[r2SCAN+rVV10] amorphous Al2O3 with 7.2 OH/nm², reaction O-[C3H9Si]* + AlMe2(OiPr) → O-AlMe(OiPr)* + [C3H9Si]Me (AlMe2(OiPr) = isopropoxodimethylaluminium) at a full inhibitor layer of (dimethylamino)trimethylsilane (bound by SiMe3(NMe2) + H* → SiC3H9* + C2H7N; 2.7 per nm²), 1.11 nm² cell (remark: one patch of a glass that a learned potential made; the slab has a lower form): Bader charge of the reacting O atom at the transition state = -1.72 e, Bader charge of the reacting Si atom at the transition state = 2.95 e, Bader charge of the reacting Al atom at the transition state = 2.50 e, Bader charge of the reacting C atom at the transition state = -0.77 e